First-principles data

Crystal  Space group  measured  Theory  Formation energy [eV per atom]
tetragonal strontium gallium tantalate  I4/m  -  r2SCAN+rVV10  -3.12
orthorhombic LaNiO3  Pnma  -  DFT-r2SCAN  -2.49
monoclinic KBa16Cu15O24  Cm  -  r2SCANh  -1.86
triclinic Sc5C2Br9  P-1  -  DFT-r2SCAN  -1.62
AgHgS  C2/m  -  DFT-HSE06  -0.17
HoVO3  Pnma  -  r2SCAN+U+rVV10  -3.35
monoclinic Ta11MoSi24  C2  -  DFT-r2SCAN  -0.45
cubic silver(I) molybdate  -  formation enthalpy = -840.6 kJ/mol (298.15 K)  r2SCAN+U+rVV10  -1.21
orthorhombic magnesium selenate  Cmcm  MgSeO4 (phase not stated): formation enthalpy = -968.51 kJ/mol (298 K)  DFT-HSE06  -1.46
Sr2Fe2OSe2F2  I4/mmm  -  DFT-r2SCAN  -2.33
PtS  P42/m  PtS (cooperite, P42/mmc): formation enthalpy = -81.6 kJ/mol  DFT-HSE06  -0.57
sulvanite-type copper vanadium telluride  -  -  r2SCAN+rVV10  -0.28
trigonal ordered Hf1.5Ti0.5InC  P3m1  -  DFT-r2SCAN  -0.80
monoclinic Bi2MnScO6  C2/c  -  DFT-r2SCAN  -2.10
cubic ZrRuSb  F-43m  -  DFT-r2SCAN  -0.66
rhombohedral SiAsTe3  R-3  -  r2SCAN+rVV10  -0.05